Simulation summary

We ran HSE06 on Au₄Ag₂Cd₃ [C2/m, #12] (-0.8% biaxial strain parallel to (010)) and found that its density of electronic states g(E) within roughly 0.2 eV on either side of the Fermi level is 0.243 states/eV per atom, its strain energy is 1.104 meV atom⁻¹ and its mean in-plane stress σ∥ (positive = tensile) is -1.381 GPa.